Relaxed structures from a DFT study of these cases:
- Ti on Si's site in CoSi2 (Fm-3m)
- interstitial Ti in CoSi2 (Fm-3m)
- off-center Ti on Co's site in CoSi2 (Fm-3m)
- interstitial Ti next to a vacancy of Co in CoSi2 (Fm-3m)

They can include metastable forms and reference structures, such as a clean host or a free molecule. Learned potentials proposed many of the starting structures, and made any amorphous part.

A periodic cell (Co63Si128Ti), relaxed in r2SCAN:
192
Lattice="0 10.632 10.632 10.632 0 10.632 10.632 10.632 0" pbc="T T T"
Si 1.343 1.32 1.32
Si 3.983 3.98 1.322
Si 6.653 6.631 1.325
Si 9.4 9.222 1.41
Co 0.027 2.653 2.653
Co 5.315 2.66 2.66
Co 2.659 5.311 2.66
Co 7.978 5.318 2.658
Co 5.292 7.946 2.686
Si 3.983 1.322 3.98
Si 1.332 3.989 3.989
Si 3.993 3.99 3.99
Si 6.65 3.986 3.986
Si 3.974 6.633 3.999
Si 6.647 6.632 4
Si 9.315 6.644 3.988
Si 6.653 9.307 4.001
Si 9.301 9.303 4.011
Si 11.975 9.302 4.007
Si 9.301 11.961 4.011
Si 11.975 11.962 4.007
Co 2.659 2.66 5.311
Co 7.978 2.658 5.318
Co 0.004 5.316 5.316
Co 5.317 5.316 5.316
Co 2.659 7.972 5.321
Co 7.978 7.974 5.313
Co 5.321 10.632 5.316
Co 10.633 10.632 5.32
Co 7.978 13.29 5.313
Si 6.653 1.325 6.631
Si 3.974 3.999 6.633
Si 6.647 4 6.632
Si 9.315 3.988 6.644
Si 1.332 6.643 6.643
Si 3.993 6.642 6.642
Si 6.65 6.646 6.646
Si 9.307 6.645 6.645
Si 11.965 6.645 6.645
Si 11.965 9.302 6.645
Si 14.61 9.302 6.633
Si 11.965 11.962 6.645
Si 14.61 11.961 6.633
Si 9.307 14.619 6.645
Si 11.965 14.619 6.645
Si 3.983 9.31 6.652
Si 6.649 9.302 6.65
Si 9.304 9.302 6.65
Si 6.649 11.962 6.65
Si 9.304 11.962 6.65
Co 5.292 2.686 7.946
Co 2.659 5.321 7.972
Co 7.978 5.313 7.974
Co 0.027 7.979 7.979
Co 5.315 7.972 7.972
Co 10.637 7.973 7.973
Co 2.638 10.632 8
Co 7.976 10.632 7.975
Co 13.294 10.632 7.974
Co 18.629 10.632 8.025
Co 10.637 13.291 7.973
Co 7.978 15.95 7.974
Si 9.4 1.41 9.222
Si 17.176 9.2 9.2
Si 17.176 12.064 9.2
Si 6.653 4.001 9.307
Si 9.301 4.011 9.303
Si 11.975 4.007 9.302
Si 11.965 6.645 9.302
Si 14.61 6.633 9.302
Si 3.983 6.652 9.31
Si 6.649 6.65 9.302
Si 9.304 6.65 9.302
Si 1.343 9.312 9.312
Si 4.007 9.299 9.299
Si 6.648 9.301 9.301
Si 9.306 9.303 9.303
Si 11.96 9.304 9.304
Si 14.603 9.303 9.303
Si 4.007 11.965 9.299
Si 6.648 11.963 9.301
Si 9.306 11.961 9.303
Si 11.96 11.96 9.304
Si 14.603 11.96 9.303
Si 6.649 14.614 9.302
Si 9.304 14.614 9.302
Si 11.965 14.619 9.302
Si 14.61 14.631 9.302
Si 9.301 17.253 9.303
Si 11.975 17.257 9.302
Co 5.321 5.316 10.632
Co 10.633 5.32 10.632
Co 2.638 8 10.632
Co 7.976 7.975 10.632
Co 13.294 7.974 10.632
Co 18.629 8.025 10.632
Co 5.321 10.632 10.632
Co 10.631 10.632 10.632
Co 15.988 10.632 10.632
Ti 18.575 10.632 10.632
Co 18.629 13.239 10.632
Co 2.638 13.264 10.632
Co 7.976 13.289 10.632
Co 13.294 13.29 10.632
Co 5.321 15.948 10.632
Co 10.633 15.944 10.632
Si 9.301 4.011 11.961
Si 11.975 4.007 11.962
Si 11.965 6.645 11.962
Si 14.61 6.633 11.961
Si 6.649 6.65 11.962
Si 9.304 6.65 11.962
Si 4.007 9.299 11.965
Si 6.648 9.301 11.963
Si 9.306 9.303 11.961
Si 11.96 9.304 11.96
Si 14.603 9.303 11.96
Si 4.007 11.965 11.965
Si 6.648 11.963 11.963
Si 9.306 11.961 11.961
Si 11.96 11.96 11.96
Si 14.603 11.96 11.96
Si 20.032 12.042 12.042
Si 6.649 14.614 11.962
Si 9.304 14.614 11.962
Si 11.965 14.619 11.962
Si 14.61 14.631 11.961
Si 17.285 14.633 11.957
Si 9.301 17.253 11.961
Si 11.975 17.257 11.962
Si 14.615 17.284 11.954
Si 11.975 19.944 11.952
Si 17.176 9.2 12.064
Si 17.176 12.064 12.064
Co 18.629 10.632 13.239
Co 7.978 5.313 13.29
Co 10.637 7.973 13.291
Co 2.638 10.632 13.264
Co 7.976 10.632 13.289
Co 13.294 10.632 13.29
Co 10.637 13.291 13.291
Co 15.924 13.318 13.318
Co 13.291 15.953 13.292
Co 10.659 18.611 13.285
Co 15.947 18.604 13.292
Si 9.307 6.645 14.619
Si 11.965 6.645 14.619
Si 6.649 9.302 14.614
Si 9.304 9.302 14.614
Si 11.965 9.302 14.619
Si 14.61 9.302 14.631
Si 6.649 11.962 14.614
Si 9.304 11.962 14.614
Si 11.965 11.962 14.619
Si 14.61 11.961 14.631
Si 17.285 11.957 14.633
Si 9.307 14.619 14.619
Si 11.965 14.619 14.619
Si 14.606 14.631 14.631
Si 17.279 14.632 14.632
Si 19.946 14.62 14.62
Si 11.964 17.275 14.621
Si 14.624 17.274 14.622
Si 17.282 17.278 14.618
Si 14.615 19.942 14.612
Co 5.321 10.632 15.948
Co 10.633 10.632 15.944
Co 10.636 15.948 15.948
Co 15.949 15.948 15.948
Co 13.291 18.604 15.943
Co 7.978 7.974 15.95
Co 13.291 13.292 15.953
Si 9.301 9.303 17.253
Si 11.975 9.302 17.257
Si 9.301 11.961 17.253
Si 11.975 11.962 17.257
Si 14.615 11.954 17.284
Si 11.964 14.621 17.275
Si 14.624 14.622 17.274
Si 17.282 14.618 17.278
Si 14.606 17.265 17.265
Si 17.279 17.264 17.264
Si 19.946 17.276 17.276
Si 17.285 19.939 17.263
Co 10.659 13.285 18.611
Co 15.947 13.292 18.604
Co 13.291 15.943 18.604
Co 15.924 18.578 18.578
Si 11.975 11.952 19.944
Si 14.615 14.612 19.942
Si 17.285 17.263 19.939
Si 20.032 19.854 19.854
